Relaxed structures from a DFT study of these cases:
- an N vacancy with added H near the interface of SiO2 on the polar faces of GaN
- an N vacancy near the interface of SiO2 on the polar faces of GaN

They can include metastable forms and reference structures, such as a clean host or a free molecule. Learned potentials proposed many of the starting structures, and made any amorphous part.

A periodic cell (Ga79H7N74O73Si33, charge +4), relaxed in HSE06:
266
Lattice="11.4786 0 0 -0.4415 11.4701 0 0.483 -0.349 25.1699" pbc="T T T"
N 2.302 8.87 0.428
Ga 5.817 3.103 0.452
N 8.466 7.241 0.455
N 9.41 4.171 0.639
N 3.196 5.744 0.637
N 5.422 8.064 0.615
N 4.593 11.135 0.594
N 0.104 6.488 0.679
N 1.91 0.488 0.847
N 7.238 1.891 0.769
N 1.022 3.484 0.85
N 10.713 9.585 0.818
N 7.723 10.363 0.84
N 10.309 1.207 0.887
N 4.036 2.709 0.922
N 6.247 4.896 1.014
Ga 8.107 5.467 1.13
Ga 1.852 7.089 1.224
Ga 10.268 7.761 1.23
Ga 4.059 9.372 1.194
Ga 11.136 4.751 1.337
Ga 4.909 6.312 1.258
Ga 7.203 8.564 1.297
Ga 1.029 10.111 1.297
Ga 6.753 0.111 1.378
Ga 3.72 0.863 1.407
Ga 8.973 2.445 1.414
Ga 2.758 4.035 1.444
Ga 0.559 1.715 1.483
Ga 9.458 10.907 1.477
Ga 6.294 4.939 3.022
N 8.11 5.506 3.165
N 4.941 6.288 3.232
N 1.887 7.039 3.225
N 10.239 7.777 3.227
N 4.088 9.315 3.208
N 6.739 0.117 3.335
N 11.134 4.718 3.303
N 7.177 8.525 3.259
N 1.015 10.069 3.266
N 3.673 0.882 3.36
N 0.574 1.677 3.41
N 8.933 2.438 3.372
N 2.758 3.987 3.374
N 9.407 10.848 3.405
N 5.864 3.259 3.784
Ga 9.36 4.24 3.926
Ga 3.21 5.78 3.925
Ga 0.105 6.52 3.875
Ga 8.494 7.249 3.893
Ga 5.407 8.038 3.891
Ga 2.335 8.812 3.91
Ga 10.734 9.541 3.926
Ga 1.881 0.362 3.964
Ga 10.284 1.164 4.015
Ga 7.22 1.849 3.999
Ga 4.006 2.659 4.005
Ga 0.978 3.47 3.986
Ga 7.637 10.299 3.954
Ga 4.538 11.062 3.967
H 5.956 3.598 4.739
N 1.856 0.352 5.914
N 0.997 3.437 5.919
N 9.342 4.213 5.893
N 3.217 5.733 5.886
N 0.095 6.498 5.859
N 8.48 7.252 5.877
N 5.417 8.029 5.884
N 2.336 8.807 5.882
N 10.732 9.548 5.882
N 7.632 10.273 5.913
N 4.536 11.08 5.929
N 10.264 1.152 5.962
N 7.176 1.853 5.955
N 4.031 2.652 5.973
Ga 11.179 4.699 6.539
Ga 1.84 7.038 6.508
Ga 10.286 7.811 6.542
Ga 6.765 0.026 6.602
Ga 3.579 0.814 6.591
Ga 0.571 1.649 6.586
Ga 8.936 2.418 6.577
Ga 2.723 3.97 6.605
Ga 7.179 8.521 6.602
Ga 4.072 9.333 6.591
Ga 0.99 10.057 6.594
Ga 9.407 10.803 6.557
Ga 8.397 5.59 6.735
Ga 4.693 6.518 6.729
Ga 5.733 2.737 6.765
N 1.918 7.017 8.427
N 6.749 0.11 8.541
N 3.629 0.873 8.523
N 0.596 1.643 8.529
N 8.907 2.426 8.483
N 2.694 3.987 8.523
N 11.117 4.689 8.467
N 10.242 7.771 8.482
N 7.182 8.53 8.545
N 4.117 9.287 8.546
N 9.422 10.781 8.496
N 5.824 3.188 8.552
N 8.017 5.482 8.566
N 4.97 6.251 8.561
N 1.003 10.064 8.557
Ga 10.266 1.135 9.048
Ga 0.139 6.496 9.024
Ga 3.985 2.692 9.143
Ga 7.187 1.893 9.213
Ga 0.943 3.425 9.235
Ga 9.378 4.168 9.187
Ga 3.161 5.738 9.243
Ga 2.32 8.772 9.173
Ga 10.737 9.52 9.245
Ga 7.674 10.318 9.207
Ga 4.529 11.103 9.18
Ga 1.885 0.366 9.277
Ga 6.247 4.959 9.283
Ga 8.504 7.292 9.258
Ga 5.457 8.037 9.277
N 10.22 1.161 10.909
N 0.21 6.499 10.874
N 3.97 2.74 10.997
N 7.116 1.934 11.12
N 9.344 4.186 11.091
N 3.21 5.745 11.136
N 2.364 8.779 11.102
N 7.734 10.346 11.134
N 4.522 11.129 11.141
N 0.875 3.406 11.231
N 8.496 7.252 11.194
N 1.921 0.392 11.298
N 6.206 4.935 11.253
N 5.469 8.04 11.251
N 10.778 9.462 11.266
Ga 4.106 9.326 11.549
Ga 11.094 4.83 11.646
Ga 6.793 0.133 11.749
Ga 8.921 2.393 11.71
Ga 10.342 7.568 11.721
Ga 9.531 10.89 11.721
Ga 3.741 1.028 11.811
Ga 0.414 1.54 11.763
Ga 5.707 3.095 11.786
Ga 2.689 3.977 11.842
Ga 8.009 5.433 11.808
Ga 1.873 6.989 11.818
Ga 7.262 8.605 11.935
Ga 1.086 10.019 11.95
Ga 4.899 6.251 12
O 10.6 6.051 13.056
O 10.979 0.345 13.188
O 4.885 2.037 13.232
H 1.631 6.929 13.325
H 2.696 3.909 13.364
O 8.944 1.97 13.454
O 6.205 11.267 13.472
O 8.183 5.285 13.58
O 7.413 8.921 13.708
O 1.524 9.791 13.668
O 4.797 6.38 13.8
Si 9.841 0.925 14.287
Si 9.6 5.571 14.276
Si 7.091 10.34 14.442
O 8.531 11.096 14.727
Si 4.969 2.425 14.852
O 6.066 3.637 14.89
O 10.171 4.239 14.947
O 3.147 8.063 14.906
Si 2.413 9.501 14.972
O 3.596 10.619 14.977
Si 3.927 6.669 15.142
O 3.513 2.908 15.341
O 2.827 5.472 15.318
O 9.629 6.826 15.285
O 10.598 1.681 15.483
O 0.994 3.498 15.7
O 5.45 1.194 15.757
O 6.137 10.245 15.752
Si 2.501 4.018 15.95
Si 10.909 3.208 15.954
O 7.382 5.853 16.043
Si 4.766 11.078 16.008
Si 6.785 4.326 16.181
O 1.555 9.608 16.316
O 4.787 6.792 16.543
Si 8.53 6.958 16.454
O 7.914 3.315 16.722
O 8.223 8.538 16.672
O 10.523 9.902 16.868
O 5.629 4.457 17.31
O 10.356 3.367 17.48
O 2.645 4.117 17.53
Si 0.514 9.634 17.522
Si 9.051 9.668 17.505
O 4.252 10.821 17.516
O 8.137 10.987 17.7
Si 5.279 5.948 17.861
O 9.128 6.479 17.877
Si 8.83 3.218 18.062
O 0.56 8.211 18.314
O 0.921 10.838 18.551
O 6.61 6.438 18.699
O 8.586 1.839 18.846
Si 2.759 4.888 18.921
O 4.077 5.835 18.93
Si 4.91 -0.158 19.038
Si 8.035 0.333 19.003
O 9.417 9.221 19.028
O 8.365 4.373 19.117
Si 8.142 5.979 19.058
O 6.448 0.284 19.174
O 1.469 5.821 19.198
O 4.035 1.184 19.319
Si 1.016 7.32 19.581
O 2.914 3.689 19.977
O 4.055 10.082 20.045
Si 1.216 -0.112 20.08
Si 3.159 2.139 20.287
O 2.295 8.043 20.262
O 1.699 1.414 20.352
Si 9.461 10.138 20.366
O 8.178 11.108 20.356
O 8.601 6.63 20.467
O 10.723 11.132 20.528
O 11.254 7.16 20.644
Si 2.881 9.389 20.923
O 1.691 10.466 21.067
Si 9.787 7.401 21.248
O 9.489 8.975 21.486
O 4.044 2.299 21.667
O 5.486 0.188 22.366
O 3.255 8.973 22.475
Si 4.85 1.562 22.806
O 9.677 6.784 22.799
O 5.744 8.98 23.306
Ga 6.643 4.312 23.363
O 4.908 4.57 23.364
O 11.063 4.597 23.485
O 2.311 5.076 23.487
O 1.116 7.681 23.524
O 9.778 2.21 23.567
O 6.974 6.526 23.603
O 6.065 2.439 23.652
O 8.382 4.43 23.651
Ga 5.628 10.696 23.747
O 7.81 -0.227 23.82
O 1.137 1.229 23.768
O 4.286 6.953 23.777
O 8.237 8.647 23.814
Si 2.283 8.736 23.751
O 9.929 10.63 23.847
O 3.715 1.085 23.923
Ga 0.742 5.926 23.857
Si 8.552 7.088 23.89
O 1.647 10.234 23.885
Si 9.838 3.737 23.993
Si 3.742 5.441 24.008
Si 5.745 7.602 24.017
Ga 10.871 0.88 24.06
Si 8.456 10.171 24.237
Si 2.327 0.305 24.255
H 7.924 1.277 24.958
H 1.514 3.074 24.998
H 11.141 9.358 24.972
H 4.166 2.21 25.139

A periodic cell (Ga79H7N74O73Si33, charge +3, net moment 1 μB), relaxed in HSE06:
266
Lattice="11.4786 0 0 -0.4415 11.4701 0 0.483 -0.349 25.1699" pbc="T T T"
N 8.475 7.289 0.413
N 2.311 8.864 0.425
Ga 7.955 5.442 0.591
N 4.594 11.146 0.613
N 9.421 4.197 0.662
N 0.114 6.49 0.711
N 5.416 8.058 0.665
N 1.909 0.492 0.838
N 7.222 1.949 0.849
N 3.199 5.773 0.757
N 10.716 9.591 0.824
N 7.722 10.386 0.839
N 10.321 1.226 0.892
N 4.087 2.744 0.918
N 1.018 3.499 0.879
Ga 10.267 7.761 1.242
Ga 4.066 9.387 1.215
N 6.301 5.01 1.264
Ga 1.856 7.106 1.282
Ga 7.199 8.581 1.322
Ga 1.043 10.117 1.305
Ga 6.756 0.133 1.394
Ga 3.719 0.9 1.377
Ga 5.858 3.141 1.415
Ga 11.137 4.771 1.396
Ga 4.914 6.346 1.385
Ga 0.576 1.723 1.502
Ga 8.99 2.459 1.45
Ga 2.765 4.024 1.475
Ga 9.463 10.92 1.486
Ga 6.281 5.005 3.246
N 10.248 7.792 3.244
N 4.103 9.347 3.226
N 6.764 0.15 3.349
N 3.682 0.916 3.344
N 11.148 4.747 3.346
N 4.926 6.344 3.343
N 1.885 7.074 3.268
N 7.2 8.557 3.281
N 1.034 10.094 3.273
N 0.591 1.699 3.423
N 8.963 2.466 3.396
N 5.853 3.153 3.385
N 2.78 4.006 3.397
N 9.427 10.868 3.411
N 8.016 5.505 3.804
Ga 0.121 6.551 3.936
Ga 2.357 8.845 3.943
Ga 10.762 9.572 3.949
Ga 1.917 0.395 3.978
Ga 10.306 1.18 4.04
Ga 7.197 1.929 4.012
Ga 4.091 2.698 4.014
Ga 1.017 3.485 4.019
Ga 3.199 5.803 3.982
Ga 8.539 7.375 4.013
Ga 5.423 8.095 3.955
Ga 7.648 10.352 3.981
Ga 4.552 11.107 3.969
Ga 9.449 4.201 4.054
H 7.724 5.436 4.779
N 1.913 0.403 5.927
N 1.029 3.475 5.945
N 3.256 5.775 5.926
N 0.144 6.539 5.905
N 5.465 8.063 5.924
N 2.374 8.848 5.904
N 10.774 9.585 5.902
N 7.657 10.342 5.935
N 4.571 11.112 5.931
N 10.303 1.185 5.981
N 7.203 1.953 5.95
N 4.105 2.72 5.962
N 9.416 4.249 6.001
N 8.539 7.326 5.98
Ga 1.913 7.073 6.545
Ga 6.778 0.134 6.596
Ga 3.66 0.893 6.585
Ga 0.615 1.685 6.603
Ga 8.97 2.452 6.606
Ga 5.846 3.098 6.646
Ga 2.771 4.006 6.602
Ga 11.221 4.745 6.601
Ga 10.334 7.845 6.6
Ga 7.212 8.588 6.645
Ga 4.123 9.348 6.607
Ga 1.04 10.106 6.606
Ga 9.439 10.839 6.575
Ga 4.907 6.388 6.67
Ga 8.306 5.599 6.795
N 6.787 0.157 8.538
N 3.668 0.916 8.52
N 0.632 1.681 8.547
N 8.946 2.46 8.511
N 5.873 3.248 8.534
N 2.739 4.021 8.524
N 11.173 4.728 8.523
N 1.953 7.059 8.46
N 10.294 7.813 8.532
N 9.46 10.82 8.513
N 5.018 6.286 8.572
N 7.221 8.575 8.584
N 4.154 9.328 8.561
N 1.042 10.105 8.572
N 8.071 5.525 8.652
Ga 10.302 1.174 9.064
Ga 4.056 2.735 9.11
Ga 0.187 6.536 9.065
Ga 7.2 1.949 9.191
Ga 1.001 3.461 9.25
Ga 9.425 4.203 9.215
Ga 3.22 5.779 9.227
Ga 2.361 8.812 9.183
Ga 7.704 10.367 9.213
Ga 4.568 11.146 9.164
Ga 1.932 0.408 9.274
Ga 6.282 4.997 9.306
Ga 8.549 7.333 9.286
Ga 5.485 8.059 9.269
Ga 10.777 9.562 9.26
N 10.258 1.193 10.928
N 0.245 6.532 10.917
N 4.012 2.77 10.973
N 7.145 1.969 11.114
N 9.386 4.21 11.124
N 3.25 5.776 11.128
N 2.403 8.811 11.117
N 7.766 10.382 11.144
N 4.555 11.164 11.124
N 8.537 7.283 11.225
N 1.954 0.419 11.31
N 0.919 3.435 11.252
N 6.237 4.965 11.282
N 5.501 8.066 11.257
N 10.807 9.496 11.273
Ga 4.15 9.361 11.532
Ga 6.82 0.169 11.736
Ga 8.946 2.418 11.716
Ga 11.135 4.856 11.672
Ga 10.377 7.603 11.744
Ga 9.561 10.919 11.726
Ga 3.774 1.059 11.786
Ga 0.453 1.573 11.764
Ga 5.736 3.124 11.774
Ga 2.741 4.008 11.826
Ga 8.042 5.459 11.816
Ga 1.921 7.014 11.827
Ga 7.29 8.632 11.923
Ga 1.112 10.043 11.943
Ga 4.93 6.279 12.005
O 10.63 6.059 13.097
O 10.98 0.349 13.21
O 4.886 2.029 13.213
H 2.779 3.941 13.349
H 1.696 6.917 13.333
O 8.935 1.965 13.459
O 6.199 11.269 13.454
O 8.195 5.29 13.59
O 7.428 8.925 13.702
O 1.442 9.724 13.672
O 4.794 6.387 13.811
Si 9.829 0.919 14.289
Si 9.608 5.57 14.289
Si 7.083 10.338 14.421
O 8.509 11.1 14.743
Si 4.942 2.397 14.829
O 6.036 3.61 14.889
O 3.122 8.042 14.939
O 3.546 10.592 14.914
O 10.15 4.233 14.978
Si 2.364 9.466 14.953
Si 3.907 6.648 15.141
O 3.482 2.873 15.318
O 2.807 5.446 15.297
O 9.606 6.812 15.315
O 10.571 1.665 15.504
O 5.407 1.157 15.733
O 0.967 3.474 15.701
O 6.101 10.213 15.708
Si 2.478 3.992 15.922
Si 4.724 11.035 15.944
Si 10.882 3.19 15.969
O 7.339 5.817 16.042
Si 6.752 4.29 16.181
O 1.502 9.579 16.294
Si 8.48 6.92 16.457
O 4.747 6.748 16.558
O 7.885 3.279 16.715
O 8.132 8.489 16.67
O 10.441 9.831 16.812
O 5.6 4.412 17.316
O 4.206 10.736 17.442
O 10.323 3.332 17.498
O 2.635 4.092 17.5
Si 0.428 9.543 17.467
Si 8.973 9.629 17.47
O 8.061 10.949 17.672
Si 5.236 5.9 17.869
O 9.074 6.439 17.882
Si 8.791 3.173 18.059
O 0.468 8.099 18.223
O 0.817 10.711 18.53
O 6.562 6.391 18.709
O 8.523 1.79 18.832
Si 2.716 4.844 18.901
O 4.038 5.783 18.944
Si 4.821 -0.215 18.955
Si 7.946 0.291 18.972
O 9.351 9.187 18.99
O 6.353 0.261 19.127
O 8.319 4.323 19.117
Si 8.092 5.929 19.059
O 3.904 1.115 19.163
O 1.424 5.77 19.178
Si 0.945 7.27 19.525
O 2.844 3.622 19.934
Si 1.116 -0.185 20.031
O 3.964 10.031 19.96
Si 3.012 2.042 20.146
O 1.535 1.37 20.168
O 2.195 8.045 20.189
Si 9.371 10.093 20.333
O 8.078 11.05 20.323
O 8.552 6.569 20.468
O 10.632 11.08 20.51
O 11.194 7.115 20.598
Si 2.812 9.361 20.887
O 1.642 10.47 21.043
Si 9.739 7.359 21.224
O 9.426 8.929 21.442
O 3.81 2.048 21.556
O 5.226 -0.153 22.294
O 3.193 8.873 22.415
Si 4.744 1.324 22.596
O 9.641 6.787 22.785
O 6.11 2.127 23.011
Ga 6.615 3.776 23.357
O 5.677 8.939 23.403
O 9.83 2.213 23.523
O 11.029 4.648 23.479
O 1.114 7.641 23.545
O 2.379 4.982 23.597
O 1.167 1.226 23.749
O 7.034 6.578 23.652
O 4.358 6.801 23.746
Si 2.276 8.713 23.742
O 8.233 8.76 23.746
O 7.728 -0.175 23.841
O 5.02 4.342 23.849
Ga 5.569 10.672 23.771
O 9.89 10.687 23.83
O 3.751 1.058 23.914
O 8.291 4.294 23.867
Ga 0.813 5.884 23.911
Si 8.546 7.222 23.857
O 1.673 10.224 23.87
Si 9.889 3.706 24.02
Ga 10.912 0.891 24.078
Si 5.757 7.543 24.064
Si 2.357 0.301 24.248
Si 3.811 5.338 24.157
Si 8.415 10.258 24.242
H 7.739 1.477 25.001
H 1.529 3.098 25.028
H 11.145 9.355 24.979
H 4.511 2.391 25.073

A periodic cell (Ga79H7N74O73Si33, charge +1, net moment 1 μB), relaxed in HSE06:
266
Lattice="11.4786 0 0 -0.4415 11.4701 0 0.483 -0.349 25.1699" pbc="T T T"
N 2.317 8.861 0.448
N 8.475 7.239 0.49
N 4.602 11.127 0.626
N 9.408 4.185 0.682
N 3.234 5.744 0.722
N 0.13 6.493 0.715
N 5.42 8.024 0.697
N 6.264 4.896 0.758
N 10.722 9.584 0.828
N 1.901 0.474 0.86
N 10.319 1.203 0.91
N 7.203 1.94 0.916
N 1.025 3.476 0.851
N 7.726 10.367 0.86
N 4.124 2.732 0.983
Ga 8.052 5.456 1.186
Ga 10.272 7.756 1.238
Ga 4.082 9.361 1.224
Ga 11.141 4.751 1.349
Ga 1.89 7.077 1.258
Ga 7.206 8.562 1.321
Ga 1.041 10.102 1.315
Ga 6.764 0.126 1.397
Ga 3.726 0.892 1.361
Ga 8.986 2.446 1.431
Ga 2.773 4.005 1.433
Ga 5.004 6.221 1.352
Ga 0.57 1.713 1.497
Ga 5.889 3.198 1.523
Ga 9.463 10.904 1.492
N 8.135 5.533 3.175
N 1.912 7.053 3.249
N 10.272 7.797 3.234
N 4.102 9.32 3.236
N 3.686 0.903 3.345
N 11.165 4.734 3.312
N 4.999 6.261 3.319
N 7.189 8.548 3.283
N 1.033 10.08 3.282
N 6.751 0.144 3.363
N 0.583 1.684 3.421
N 8.948 2.452 3.391
N 2.772 3.984 3.371
N 9.418 10.856 3.419
N 5.877 3.233 3.467
Ga 6.398 5.043 3.794
Ga 9.398 4.251 3.929
Ga 3.217 5.771 3.941
Ga 0.129 6.534 3.89
Ga 8.531 7.292 3.906
Ga 5.419 8.052 3.931
Ga 2.352 8.823 3.931
Ga 10.751 9.559 3.939
Ga 1.912 0.385 3.964
Ga 10.286 1.18 4.021
Ga 7.19 1.922 4.021
Ga 4.08 2.692 4.005
Ga 1.004 3.477 3.991
Ga 7.635 10.33 3.97
Ga 4.544 11.085 3.965
H 6.776 5.241 5.485
N 1.873 0.374 5.918
N 0.979 3.454 5.924
N 9.37 4.242 5.89
N 3.192 5.745 5.889
N 0.112 6.523 5.869
N 8.515 7.311 5.878
N 5.421 7.975 5.915
N 2.345 8.822 5.896
N 10.741 9.569 5.895
N 7.612 10.328 5.928
N 4.537 11.07 5.933
N 10.257 1.169 5.968
N 7.127 1.968 5.962
N 4.027 2.666 5.954
Ga 8.915 2.457 6.541
Ga 11.154 4.731 6.526
Ga 1.878 7.043 6.507
Ga 10.282 7.814 6.534
Ga 9.399 10.82 6.544
Ga 6.736 0.136 6.576
Ga 3.622 0.858 6.566
Ga 0.573 1.665 6.567
Ga 5.747 3.171 6.643
Ga 2.719 3.978 6.57
Ga 8.177 5.564 6.57
Ga 7.172 8.547 6.576
Ga 4.105 9.289 6.583
Ga 1.005 10.078 6.579
Ga 4.872 6.251 6.661
N 1.91 7.033 8.433
N 6.745 0.13 8.527
N 3.621 0.887 8.513
N 0.588 1.657 8.52
N 8.899 2.445 8.462
N 2.691 3.999 8.507
N 11.115 4.708 8.465
N 7.99 5.498 8.498
N 10.241 7.789 8.484
N 7.176 8.548 8.533
N 9.417 10.799 8.491
N 5.813 3.203 8.557
N 4.957 6.267 8.585
N 4.112 9.303 8.551
N 0.999 10.079 8.553
Ga 10.251 1.161 9.014
Ga 0.136 6.512 9.001
Ga 4.002 2.708 9.097
Ga 9.348 4.208 9.119
Ga 4.526 11.122 9.137
Ga 1.883 0.382 9.239
Ga 7.155 1.926 9.153
Ga 0.943 3.445 9.196
Ga 3.169 5.755 9.213
Ga 8.489 7.281 9.194
Ga 5.446 8.032 9.233
Ga 2.316 8.785 9.15
Ga 10.73 9.534 9.214
Ga 7.659 10.334 9.169
Ga 6.234 4.969 9.256
N 10.21 1.175 10.885
N 0.201 6.512 10.86
N 3.956 2.75 10.97
N 9.326 4.204 11.047
N 7.106 1.946 11.089
N 3.197 5.753 11.125
N 2.355 8.79 11.092
N 7.723 10.359 11.11
N 4.513 11.142 11.114
N 0.864 3.419 11.208
N 8.484 7.257 11.16
N 5.463 8.048 11.236
N 10.77 9.476 11.249
N 1.908 0.398 11.284
N 6.196 4.946 11.252
Ga 4.104 9.335 11.493
Ga 11.075 4.837 11.599
Ga 6.782 0.148 11.705
Ga 0.407 1.558 11.713
Ga 8.905 2.41 11.661
Ga 5.697 3.107 11.739
Ga 10.325 7.583 11.67
Ga 9.519 10.901 11.677
Ga 3.726 1.036 11.756
Ga 2.679 3.985 11.812
Ga 7.997 5.442 11.776
Ga 1.864 6.996 11.795
Ga 7.253 8.614 11.889
Ga 1.076 10.026 11.927
Ga 4.892 6.259 11.971
O 10.595 6.043 13.039
O 10.959 0.343 13.166
O 4.868 2.047 13.212
H 2.67 3.904 13.338
H 1.625 6.942 13.305
O 6.637 -0.172 13.44
O 8.946 2 13.42
O 8.173 5.289 13.558
O 7.405 8.943 13.673
O 1.489 9.777 13.661
O 4.784 6.373 13.788
Si 9.825 0.937 14.245
Si 9.59 5.572 14.246
Si 7.075 10.359 14.399
O 8.504 11.124 14.715
Si 4.951 2.42 14.822
O 6.052 3.627 14.883
O 3.146 8.062 14.907
O 10.15 4.249 14.952
Si 2.388 9.487 14.953
O 3.56 10.618 14.971
Si 3.921 6.661 15.126
O 3.502 2.906 15.337
O 2.812 5.472 15.312
O 9.609 6.821 15.27
O 10.583 1.683 15.455
O 5.423 1.189 15.737
O 0.978 3.496 15.688
O 6.116 10.245 15.71
Si 10.891 3.205 15.934
Si 2.486 4.016 15.936
O 7.366 5.833 16.03
Si 4.746 11.071 15.984
Si 6.772 4.308 16.171
O 1.53 9.565 16.303
Si 8.513 6.935 16.441
O 4.777 6.77 16.535
O 7.901 3.294 16.707
O 8.191 8.512 16.665
O 10.501 9.857 16.854
O 5.62 4.437 17.305
O 10.344 3.346 17.466
O 2.62 4.115 17.517
Si 0.492 9.582 17.511
Si 9.026 9.64 17.494
O 4.249 10.8 17.495
O 8.118 10.964 17.683
Si 5.268 5.928 17.855
O 9.112 6.453 17.861
Si 8.817 3.198 18.048
O 0.534 8.156 18.298
O 0.903 10.784 18.533
O 6.602 6.421 18.683
O 8.574 1.813 18.821
Si 2.75 4.859 18.924
O 4.064 5.814 18.918
Si 4.891 -0.188 19.026
Si 8.019 0.31 18.991
O 9.388 9.196 19.013
O 8.356 4.354 19.095
Si 8.133 5.96 19.058
O 6.432 0.259 19.154
O 1.462 5.791 19.215
O 4.008 1.147 19.29
Si 0.996 7.292 19.59
O 2.916 3.646 19.956
O 4.037 10.037 20.007
Si 1.202 -0.147 20.059
O 2.272 8.037 20.241
O 1.658 1.39 20.281
Si 3.135 2.09 20.285
O 8.164 11.083 20.337
O 8.602 6.62 20.447
Si 9.442 10.106 20.358
O 10.707 11.097 20.495
O 11.235 7.137 20.645
Si 2.877 9.366 20.931
O 1.691 10.456 21.049
Si 9.771 7.368 21.278
O 9.48 8.951 21.472
O 3.958 2.189 21.673
O 5.363 0.052 22.349
O 3.253 8.926 22.459
Si 4.835 1.486 22.807
O 9.656 6.77 22.809
O 5.726 8.975 23.434
O 4.948 4.503 23.504
O 11.071 4.611 23.528
O 1.144 7.653 23.528
O 9.807 2.235 23.598
O 6.04 2.252 23.586
O 2.347 5.043 23.571
O 8.378 4.415 23.655
O 6.984 6.579 23.661
O 7.793 -0.222 23.845
O 1.138 1.189 23.755
O 4.282 6.926 23.819
Si 2.314 8.704 23.776
O 8.306 8.663 23.827
Ga 5.612 10.716 23.788
Ga 0.783 5.903 23.914
Si 8.536 7.083 23.922
O 1.676 10.204 23.888
O 9.917 10.658 23.851
O 3.715 1.043 23.966
Si 9.816 3.769 24.026
Ga 6.618 4.005 23.952
Ga 10.87 0.897 24.095
Si 3.794 5.394 24.089
Si 5.746 7.57 24.092
Si 2.333 0.282 24.268
Si 8.449 10.186 24.259
H 1.521 3.066 25
H 11.149 9.363 24.984
H 7.647 1.552 25.061
H 4.693 2.392 25.138
